First-principles data

| formula | space group | functional | result |
|---|---|---|---|
| trigonal TaNbVN₃ | P3 | SCAN+rVV10 | calculated electronic band gap 0.00 eV |
| Li6Cl2IBr3 | P1 | PET-OMAD-S (machine-learned potential) | Hill-averaged shear modulus GH 6.17 GPa; isotropic Young's modulus in the Voigt–Reuss–Hill (VRH) scheme 16.85 GPa; highest phonon frequency at q = 0 for the cell used in the calculation 373.9 cm⁻¹; mixing enthalpy with respect to Imm2 Li₃ClI₂ and Imm2 Li₃ClBr₂ 2.725 meV per atom; Voigt-Reuss-Hill Poisson ratio ν_VRH 0.365; isotropic aggregate VP 3.238 km s⁻¹ |